First-principles data

formula	space group	case	theory	remark	result
In₇Pb₅	Pmm2	+2.25% equibiaxial strain in (001), other strain components zero	DFT-HSE06	doubtful	ΔE vs. the undeformed cell 7.628 meV per atom
BaGa₄O₇	Pmn2₁	+1% equibiaxial strain in (001), other strain components zero	DFT-HSE06	-	theoretical E_g (direct) 4.632 eV
WTaMoNi₅	Cm	-	DFT-PBEsol	-	formation energy -0.05 eV atom⁻¹
Mg₄Zn₃CdSe₈	C2	-	DFT-PBEsol	-	V/N 24.9 Å^3/atom
Y3PdNiCuAl3	P-6	-	AM05	-	density of electronic states g(E) within roughly 0.2 eV on either side of the Fermi level 0.741 states/eV per atom
AgMnS₂	P6₃/mmc	-	DFT-PBEsol	-	volumetric mass density 5.640 g/cc; average nearest-neighbor distance 2.301 angstrom; cell parameter a 3.242 angstrom; unit-cell parameter c 14.68 angstrom; average Mn-site bond length (6 nearest neighbors) 2.277 angstrom
InSbSe2	C2/m	-	DFT-PBEsol	-	V/N 29.6 Å^3/atom
Co3NiAl2	Cm	-0.8% biaxial strain in the (100) plane	HSEsol	-	magnetic moment per atom 0.97 μ_B/atom
FePt3Ni4	Immm	-	PET-OMat-S (machine-learned potential)	-	K_0 213 GPa
W₂MoSe₆	P6̄m2	+0.75% (0001) biaxial strain	HSE06+D3	-	theoretical electronic band gap 1.50 eV
Rb₃SiTe₃	C2/m	-	DFT-PBEsol	-	V/N 39.9 Å^3/atom
LiAg3	Pm-3m	on the lattice of PtAg3	DFT-HSE06	-	density of electronic states g(E) within roughly 0.2 eV on either side of the Fermi level 0.290 states/eV per atom; Fermi velocity averaged over the Fermi surface 11.26 10⁵ m/s
B2 InY	Pm-3m	-	DFT-PBEsol	-	density of electronic states g(E) within roughly 0.2 eV on either side of the Fermi level 0.491 states/eV per atom; Fermi velocity averaged over the Fermi surface 4.135 10⁵ m/s; Hill-averaged shear modulus G_H 23.56 GPa; Young's modulus E in the Hill approximation 63.05 GPa; elastic stiffness constant C11 73.66 GPa; elastic stiffness constant C12 60.45 GPa
Ir₂Sn₂SeS	Pc	-1.2% (010) biaxial strain	DFT-HSE06	-	V/N 19.0 Å^3/atom
monoclinic Ba₂BiTaO₆	-	ε_[001] = +1.5%, uniaxial	CAM-B3LYP	-	lowest photon energy hν with α ≥ 10 μm⁻¹ 6.752 eV; spectral reflectance at 589 nm 10.82 %; index of refraction at 589 nm 1.980; extinction coefficient at 589 nm 0.000; index of refraction at 193 nm 2.432; extinction coefficient at 193 nm 0.016
Ru₇IrNi₂	P3m1	-	TM	doubtful: it includes the strain energy of another functional's geometry	formation energy 0.06 eV atom⁻¹
Rb₃KCu₂Sb₂	Pm	ε_[100] = -2.4%, uniaxial	DFT-r2SCAN	-	longest K–neighbour distance in the first coordination sphere 4.633 angstrom; strain averaged over the two transverse directions 1.022 %
Al₃Co₂Cu₂	I4/mmm	pressurized to 3 GPa	DFT-PBEsol	-	V/N 12.0 Å^3/atom
MoSbF₆	R3̄	keeping the MoBiF₆ lattice	DFT-HSE06	-	theoretical electronic band gap 3.47 eV
CoNi₃Al₄	Pmmm	+2% (100) biaxial strain	DFT-r2SCAN	-	longest Al–neighbour distance in the first coordination sphere 2.509 angstrom; ε_zz (z normal to the (100) plane) -1.825 %
Mo₄NbN₄	I4/m	-	DFT-r2SCAN	-	V/N 10.8 Å^3/atom
AlCu₆	C2/m	-	DFT-r2SCAN	-	density of electronic states g(E) within roughly 0.2 eV on either side of the Fermi level 0.284 states/eV per atom
Cd3Zn4SSe6	Cm	+1.5% uniaxial strain along [010], other dimensions held	PET-OMat-S (machine-learned potential)	-	ΔE vs. the undeformed cell 1.477 meV per atom; uniaxial tensile stress (negative in compression) 1.210 GPa
InAsS₃Se	P1	keeping the InPS₃Se lattice	DFT-PBEsol	-	electron effective mass 0.67 m_e